r²SCAN+rVV10 gives a (111) slab in vacuum with 5 cation layers cleaved from bulk cubic HfO₂ (space group P4̄3m) (bare slab, symmetry preserved) (remark: not checked against measurements; keeps its phase only while its symmetry is held) a surface energy σ (mean of both faces) of 1.48 J/m², an E_rel (reference: bulk monoclinic P21/c) of 563.3 meV per cation, a ΔE above the lowest-energy configuration found for the same film of 9 meV per cation and an abs(E_vac(top face) − E_vac(bottom face)) of 0.05 eV.
r2SCAN gives an O atom (neighbours Ga at 1.78 Å (which has 4 O), Zn at 1.91 Å (4 O), Zn at 1.93 Å (4 O); 2.27 Å from the defect) at an O vacancy holding one H (charge +1; as H on metal; the missing O was bonded to 2 Ga and 1 Zn; nearest metals Ga at 1.8 Å, Zn at 2.0 Å, Ga at 2.5 Å, Zn at 3.1 Å and Ga at 3.3 Å) in amorphous Ga-Zn-O with Ga:Zn = 2:1 (remark: such values missed their lab check; a learned potential made the glass) a ¹⁷O quadrupole coupling C_Q (eQV_zz/h) of 4.98 MHz and an EFG tensor asymmetry of 0.52.
transition-state theory on optB88-vdW//r²SCAN+rVV10 predicts that the reaction [C4H10O3P]H* + RuCp2 → [C4H10O3P]Ru(C5H5)* + CpH (RuCp2 = bis(cyclopentadienyl)ruthenium) at a full inhibitor layer of butylphosphonic acid (bound by BuPO3H2 → PC4H10O3* + ½ H2; 5.7 per nm²) on pristine Ru(0001) (in-plane cell area 1.57 nm², pressure of the gas 10 Pa) (remark: not checked against measurements; from a constrained structure, not a true saddle; the reference layer relaxed to a lower form; with estimated vibrations) has a log10 of the rate constant from the adsorbed state in s⁻¹ at 250 °C of -62.7.
rev-vdW-DF2 gives NH₃(ads) on IrAl(110) with Al/Ir termination a change in zero-point vibrational energy (ZPVE) upon adsorption of 0.12 eV, a Bader net charge Q_ads of 0.17 e, a work function change upon adsorption at one adsorbate per 1.02 nm² of -0.93 eV and a largest harmonic frequency of the adsorbed species of 3442 cm-1.
ωB97M-V//ωB97X-D3(BJ) predicts that the gas-phase dissociation FeMe → Fe + CH3 (remark: not checked against measurements) has a BDE at 0 K of 1.90 eV.
LDA gives RP Sr₂TiO₄ ((001) film clamped to the lattice of SrMoO3, space group Fmm2) (remark: not checked against measurements; its symmetry isn't settled) a strain energy relative to the unstrained cell of 78.4 meV per formula unit, a mean in-plane stress σ_∥ (tension positive) of 5.9 GPa and a biaxial strain (positive = tensile) of 2.21 %.
r²SCAN+rVV10 gives HfO₂:Be (Pca2₁, 3.12% cation-site substitution, 1.56% of O sites vacant for charge balance) ((001) layer strained biaxially by 0%, random alloy modelled by a single Hf₃₁BeO₆₃ SQS, no domain walls, long axis as 1 and polarization direction as 3, fluorite taken as the nonpolar reference) (remark: not checked against measurements) an elastic stiffness constant C11 of 378 GPa, an elastic stiffness constant C22 of 391 GPa, an elastic stiffness constant C33 of 378 GPa, an elastic stiffness constant C23 of 124 GPa, an elastic stiffness constant C13 of 113 GPa and an elastic stiffness constant C12 of 148 GPa.
HSE06+D3(BJ) gives an S vacancy with added 2 F near the interface of amorphous SiO2 on monolayer MoS2 (1.5 Å from interface 1 in monolayer MoS₂) (remark: one site in one model) a net spin magnetic moment in charge state 0 of 0.00 μB.
r²SCAN+rVV10 gives monolayer GeS (SnS type) (under +4% uniaxial strain along the armchair direction, zigzag lattice constant fixed, relaxed from a polar initial structure) (remark: not checked against measurements) a σ_AC (2D stress along armchair, positive for tension) of 0.66 N/m and an in-plane 2D stress along zigzag (negative if compressive) of 0.64 N/m.
HSE06 at r²SCAN's lattice predicts that the V(Si)–C(Si) complex in 4H-silicon carbide in P6₃mc (4H polytype, charge state -1, point group Cs) (remark: the ground state's spin is unsure) has a minimum C-C bond distance at the defect site of 1.574 angstrom.
r²SCAN+rVV10 predicts that the reaction [C4H9S]* + MoO2Cl2 → Cl* + [C4H9S]MoO2Cl at a full inhibitor layer of butanethiol (bound by BuSH + OH* → C4H9S* + H2O; 5.2 per nm²), less one molecule per cell, on OH-terminated amorphous InGaZnO₄ (6.9 OH nm⁻²) (simulation cell cross-section 1.16 nm²) (remark: an unconfirmed saddle; one patch of a glass that a learned potential made; the slab has a lower form) has a Mo–S distance of the forming or breaking bond in the activated complex of 2.40 angstrom, a Cl–In distance of the forming or breaking bond in the activated complex of 2.77 angstrom, a Mo–Cl distance of the forming or breaking bond in the activated complex of 2.55 angstrom and a S–In distance of the forming or breaking bond in the activated complex of 2.84 angstrom.
RPBE on r²SCAN+rVV10 geometries gives Pt adatom on freestanding h-BN (monolayer) with a four-atom pore, made by removing one N and its three neighbours, with each of the 6 rim atoms capped by a single H (remark: not checked against measurements) a cross-layer diffusion barrier starting at the landing site of 1.20 eV.
r²SCAN + Boltzmann transport with a constant relaxation time predicts that Zr₅Sb₃Se in P6₃/mcm (cell and coordinates from the r²SCAN meta-GGA) (remark: this method missed its lab check on Hall coefficients for a constant mean free path) has an ordinary Hall effect (OHE) coefficient in a weak a-axis magnetic field at 295 K (negative for electrons) of -0.290 ×10⁻¹⁰ m³/C, an ordinary weak-field Hall coefficient at 295 K with the field along the c axis (negative for electron-like carriers) of 10.6 ×10⁻¹⁰ m³/C and an ordinary Hall effect (OHE) coefficient averaged over orientations at 295 K (weak field, negative for electrons) of 3.34 ×10⁻¹⁰ m³/C.
rev-vdW-DF2 gives RuH₂(PF₃)₄ on CsCl-type RuSi(110) terminated by both Ru and Si (remark: this method missed its lab check) an adsorption energy E_ads (negative = bound) of -0.84 eV and an energy of formation from Ru(s), HF(g), PH₃(g) and H₂(g) of -8.57 eV.
r²SCAN+rVV10 gives monoclinic Hf₀.₅Zr₀.₅O₂, space group P21/c, doped with dysprosium (12.5% of cation sites) and containing 3.12% compensating oxygen vacancies (fully relaxed, single Hf₁₄Zr₁₄Dy₄O₆₂ SQS) (remark: not checked against measurements) an energy relative to the polar o-phase (Pca2_1) of -13.2 meV per formula unit.
r²SCAN+rVV10//rev-vdW-DF2 predicts that the reaction W(cyclo[CCHCHCHCHCH])* → W* + cyclo[CCHCHCHCHCH]* on Si-terminated tetragonal WSi2(112) (remark: the same calculation in rev-vdW-DF2 missed its lab check; only an estimate, as no saddle converged) has a barrier height from the adsorbed reactant to the transition state of 2.16 eV.
HSE06 predicts that the Cu(La) defect in A-lanthana (lowest-energy configuration for each charge state) (remark: the supercell may bias an open shell's anisotropy; not checked against measurements) has a defect level E(-1/-2) − E_v, hydrostatic strain with ΔV/V₀ = -1.5% of 2.636 eV, a defect level E(-1/-2) − E_v, hydrostatic strain with ΔV/V₀ = +1.5% of 2.408 eV, an ε(-1/-2) − E_VBM at +2% biaxial (001) strain of 2.418 eV, a (-1/-2) charge transition level above the VBM at -1% strain under uniaxial stress along [100], most favorable defect orientation of 2.501 eV and a (-1/-2) charge transition level above the VBM at +1% strain under uniaxial stress along [100], most favorable defect orientation of 2.535 eV.
RPBE//rev-vdW-DF2 predicts that RhZn in Pm3̄m (remark: not checked against measurements) has a formation enthalpy of -0.36 eV atom⁻¹.
HSE06 gives the O(F) defect in calcium fluoride in Fm3̄m (lowest-energy configuration for each charge state) (remark: a doubtful state; the supercell may bias an open shell's anisotropy; not checked against measurements) a defect level E(+1/0) − E_v, hydrostatic strain with ΔV/V₀ = -1.5% of 2.172 eV, a defect level E(+1/0) − E_v, hydrostatic strain with ΔV/V₀ = +1.5% of 2.256 eV, an E_v-referenced +1/0 charge-state transition energy at -2% biaxial strain in the (001) plane, most favourable orientation of 2.095 eV, an E_v-referenced +1/0 charge-state transition energy at +2% biaxial strain in the (001) plane, most favourable orientation of 2.204 eV, a (+1/0) charge transition level above the VBM at -1% strain under uniaxial stress along [110], most favorable defect orientation of 2.198 eV and a (+1/0) charge transition level above the VBM at +1% strain under uniaxial stress along [110], most favorable defect orientation of 2.231 eV.
rev-vdW-DF2 predicts that Ru(acac)3 adsorbed on bare Mo(110) (coverage 0.65 per nm², intact) (remark: partly dissociated, with a bond stretched by over 18%; at best metastable, as a reacted form is lower in r2SCAN+rVV10) has a shortest interfacial Ru-Mo bond, adsorbate Ru to substrate Mo of 2.64 angstrom.
r2SCAN gives the Bᵢ defect in ZB gallium arsenide (defect charge of +1) an on-site IFC of B (softest axis) of 9.9 eV/Å², an on-site force constant of B along the intermediate principal axis of 9.9 eV/Å² and an on-site force constant of B along the stiffest direction of 18.6 eV/Å².
rev-vdW-DF2 predicts that the reaction Mo(N(CH3)2)* → Mo* + N(CH3)2* on Si-terminated hexagonal MoSi2(10-11) (remark: this method puts whole depositions too far uphill) has a reaction energy for separately adsorbed reactants and products of 0.43 eV.
HSE06 on r²SCAN geometries predicts that Mg substituting for Ga at an a-type threading edge dislocation (TED) in gallium nitride in P6₃mc (Burgers vector 1/3⟨11-20⟩, line along [0001], glide plane (1-100), core structure: 5/7 ring, one defect per 10.4 Å of line) (remark: the same calculation in r2SCAN missed its lab check in Si; an atom probe ranks the edge and mixed cores the other way) has a dislocation binding energy for a Fermi level 1.6 eV above the valence band maximum, positive if attractive of 1.03 eV and a dislocation binding energy for a Fermi level 2.8 eV above the valence band maximum, positive if attractive of 0.81 eV.
rev-vdW-DF2 gives the band of the umbrella of SiH3 bonded to Si (2 modes per cell) at the reacting site after the step Si2H6(g) → SiH3* + SiH3* (at an adatom and the nearest rest atom (bare Si and bare Si)) on clean Si(111)-2×2 with adatoms (supercell cross-section 1.5 nm²) (remark: not checked against measurements; the product may have lower forms) an IR intensity per cell with the field normal to the surface of 250 km/mol.
HSE06//r²SCAN+rVV10 predicts that monolayer MoS₂ + 5.7 F/nm² adsorbed (1.40 nm^2 surface supercell) (remark: a rebuilt layer, which a real surface needn't reach) has a VBM position of the slab on the absolute vacuum scale of -6.62 eV and a conduction band minimum of the slab relative to vacuum of -5.84 eV.
r²SCAN+rVV10 predicts that a bilayer of α-In2Se3 (fourfold side down) in AbBcA BcCaB stacking (sites lettered from the bottom, anions in capitals) (remark: rough, as the gap is nearly or fully closed; a layer's own planes slip at some shifts, so it may keep its form only by symmetry) has a vdW gap d_vdW (atomic plane to atomic plane) of 3.070 angstrom, a wavenumber of the rigid-layer shear mode of 12.5 cm-1 and an ω_LBM (rigid layers) of 20.3 cm-1.
a collision-limit estimate on PBE0-D3(BJ) gives the gas-phase reaction GeMe3(dmp) → GeMe3 + dmp (dmp: 3-dimethylaminopropyl) (remark: not checked against measurements) a log10 k_∞ (s⁻¹), upper bound, 200 °C of -13.9, a log10 k_∞ (s⁻¹), upper bound, 300 °C of -7.9 and a log10 k_∞ (s⁻¹), upper bound, 400 °C of -3.6.
transition-state theory on HSE06-D3(BJ)//r²SCAN+rVV10 predicts that the reaction SiMe3(NHSiMe3) → hmds* + H* (by N-H scission, opening one of the surface's Si-O bonds; SiMe3(NHSiMe3) = hexamethyldisilazane) on OH-terminated amorphous SiO₂ (4.1 OH nm⁻²) (in-plane cell area 1.45 nm², pressure of the gas 10 Pa) (remark: r2SCAN+rVV10 missed its lab check on sticking probabilities; one patch of a glass that a learned potential made; the adsorbed and transition states count from slightly different forms of the surface; the slab has a lower form; with estimated vibrations) has a log10 of the rate constant from the adsorbed state in s⁻¹ at 250 °C of -1.8.
r²SCAN+rVV10 gives SiMe4 adsorbed on TiN(111), with a full layer of O in the places of the next N, and H on one O in three (coverage 1.08 per nm², intact) (remark: not checked against measurements; an idealized termination) an adsorption energy (negative if bound) of -0.53 eV.
LDA gives Hf₀.₅Zr₀.₅O₂ (polar orthorhombic, No. 29) doped with Al and Ta on 12.5% and 12.5% of the cation sites respectively (mechanically free, single Hf₁₂Zr₁₂Al₄Ta₄O₆₄ SQS, monodomain, long axis as 1, polarization as 3, sign of P taken from the fluorite reference) (remark: not checked against measurements) an elastic stiffness constant C11 of 329 GPa, an elastic stiffness constant C22 of 372 GPa, an elastic stiffness constant C33 of 373 GPa, an elastic stiffness constant C23 of 126 GPa, an elastic stiffness constant C13 of 91 GPa and an elastic stiffness constant C12 of 124 GPa.
harmonic transition-state theory on RPBE//rev-vdW-DF2 gives the reaction CH2CCH* → CH2* + CHC* on Si-terminated MnP-type RhSi(011) (axes b < a < c) a decadic logarithm of the forward rate coefficient in s⁻¹ at 200 °C of -2.0, a decadic logarithm of the forward rate coefficient in s⁻¹ at 300 °C of 0.7, a decadic logarithm of the forward rate coefficient in s⁻¹ at 400 °C of 2.6 and a base-10 logarithm of the per-site reverse rate constant in s⁻¹ at 300 °C and unit coverages of 5.7.
rev-vdW-DF2 predicts that cleavage of hydrogen from surface-bound CH₂CH, with C₂H₂ and H both staying adsorbed, on C54-TiSi₂(111) terminated by silicon has a breaking C-H bond distance at the TS of 1.52 angstrom, a ν_imag of the transition state (magnitude, slab frozen) of 705 cm-1, a total net Bader charge of the adsorbed species in the TS geometry of -1.87 e and a ZPE difference between transition state and initial state of -0.14 eV.